DFT results

Q: What does PET-OMAD-S (machine-learned potential) give for orthorhombic Y4As3S (space group Cmmm, no. 65)?
A: The shear modulus (Hill average) is 50.33 GPa, the Young's modulus (Hill average) is 125.1 GPa, the highest zone-centre vibration of the computed cell is 246.9 cm⁻¹, the Poisson's ratio (Hill average) is 0.243, the longitudinal speed of sound in a polycrystal is 5.164 km/s and the transverse speed of sound in a polycrystal is 3.010 km/s.

Q: What does DFT (PBEsol) give for rhombohedral Pb2AgLiCl6 (space group R3, no. 146)?
A: The shear modulus (Hill average) is 6.21 GPa, the Young's modulus (Hill average) is 17.26 GPa, the elastic constant C11 is 38.65 GPa, the elastic constant C12 is 28.03 GPa and the elastic constant C13 is 20.79 GPa.

Q: What does PET-OMat-S (machine-learned potential) give for hexagonal Nb4C2SnS (space group P-6m2, no. 187)?
A: The shear modulus (Hill average) is 103.2 GPa, the Young's modulus (Hill average) is 256.1 GPa, the elastic constant C11 is 285.3 GPa, the elastic constant C12 is 80.71 GPa, the elastic constant C13 is 112.3 GPa and the elastic constant C33 is 306.5 GPa.

Q: What does PET-OMat-S (machine-learned potential) give for rhombohedral AuGeAs (space group R3m, no. 160)?
A: The shear modulus (Hill average) is 27.13 GPa, the Young's modulus (Hill average) is 68.94 GPa, the elastic constant C11 is 73.31 GPa, the elastic constant C12 is 12.82 GPa, the elastic constant C13 is 27.47 GPa and the elastic constant C33 is 240.8 GPa.

Task: estimate the PET-OMat-S (machine-learned potential) result for tetragonal Pt3PdIr4 (space group I4/mmm, no. 139).
Answer: shear modulus (Hill average) 118.7 GPa, Young's modulus (Hill average) 311.1 GPa, elastic constant C11 411.8 GPa, elastic constant C12 188.7 GPa, elastic constant C13 220.4 GPa and elastic constant C33 376.8 GPa

Task: estimate the Stillinger-Weber (force field) result for rhombohedral Zn3Hg2Se2Te3 (space group R3m, no. 160).
Answer: shear modulus (Hill average) 20.13 GPa, Young's modulus (Hill average) 53.75 GPa, elastic constant C11 77.98 GPa, elastic constant C12 39.55 GPa, elastic constant C13 40.12 GPa and elastic constant C33 95.24 GPa

Q: What does Stillinger-Weber (force field) give for trigonal Zn6S2SeTe3 (space group P3m1, no. 156)?
A: The shear modulus (Hill average) is 34.94 GPa, the Young's modulus (Hill average) is 92.69 GPa, the elastic constant C11 is 161.4 GPa, the elastic constant C12 is 77.72 GPa, the elastic constant C13 is 54.86 GPa and the elastic constant C33 is 119.3 GPa.

Task: estimate the SevenNet-l3i5 (machine-learned potential) result for tetragonal LiNaRb2S2 (space group P-4m2, no. 115).
Answer: shear modulus (Hill average) 12.02 GPa, Young's modulus (Hill average) 30.75 GPa, elastic constant C11 40.82 GPa, elastic constant C12 11.84 GPa, elastic constant C13 16.93 GPa and elastic constant C33 36.15 GPa

Q: What does PET-OMat-S (machine-learned potential) give for tetragonal Ni2MoSi2 (space group P4/mbm, no. 127)?
A: The shear modulus (Hill average) is 101.9 GPa, the Young's modulus (Hill average) is 262.2 GPa, the elastic constant C11 is 381.4 GPa, the elastic constant C12 is 123.6 GPa, the elastic constant C13 is 117.0 GPa and the elastic constant C33 is 368.2 GPa.

Q: What does HSE06 hybrid DFT give for cubic AgLi4Y (space group F-43m, no. 216)?
A: The shear modulus (Hill average) is 5.40 GPa, the Young's modulus (Hill average) is 15.24 GPa, the elastic constant C11 is 36.34 GPa, the elastic constant C12 is 24.57 GPa, the elastic constant C44 is 5.10 GPa and the Poisson's ratio (Hill average) is 0.411.

Q: What does DFT (PBEsol) give for Ag2HgSnS2Te2 (space group Fmm2)?
A: The shear modulus (Hill average) is 12.09 GPa, the Young's modulus (Hill average) is 33.58 GPa, the highest zone-centre vibration of the computed cell is 284.7 cm⁻¹, the Poisson's ratio (Hill average) is 0.389, the longitudinal speed of sound in a polycrystal is 3.246 km/s and the transverse speed of sound in a polycrystal is 1.385 km/s.

Task: estimate the DFT (PBEsol) result for monoclinic Bi4P2Se3S (space group Cm, no. 8).
Answer: shear modulus (Hill average) 23.04 GPa, Young's modulus (Hill average) 58.04 GPa, highest zone-centre vibration of the computed cell 429.5 cm⁻¹, Poisson's ratio (Hill average) 0.259, longitudinal speed of sound in a polycrystal 3.053 km/s and transverse speed of sound in a polycrystal 1.740 km/s

Task: estimate the PET-MAD-S 1.6 (machine-learned potential) result for trigonal Al8La3Ba (space group P3m1, no. 156).
Answer: shear modulus (Hill average) 31.13 GPa, Young's modulus (Hill average) 77.30 GPa, elastic constant C11 92.05 GPa, elastic constant C12 26.90 GPa, elastic constant C13 35.29 GPa and elastic constant C33 71.06 GPa

Task: estimate the DFT (PBEsol) result for hexagonal KBC (space group P-6m2, no. 187).
Answer: shear modulus (Hill average) 100.1 GPa, Young's modulus (Hill average) 237.2 GPa, elastic constant C11 390.3 GPa, elastic constant C12 67.80 GPa, elastic constant C13 -0.21 GPa and elastic constant C33 257.3 GPa

Q: What does rVV10 give for monoclinic SnSeS4 (space group P2/m, no. 10)?
A: The shear modulus (Hill average) is 20.12 GPa, the Young's modulus (Hill average) is 50.98 GPa and the Poisson's ratio (Hill average) is 0.267.

Task: estimate the SevenNet-l3i5 (machine-learned potential) result for tetragonal Ni2TaB2 (space group I4/mmm, no. 139).
Answer: shear modulus (Hill average) 101.1 GPa, Young's modulus (Hill average) 268.9 GPa, elastic constant C11 377.8 GPa, elastic constant C12 195.4 GPa, elastic constant C13 215.3 GPa and elastic constant C33 355.2 GPa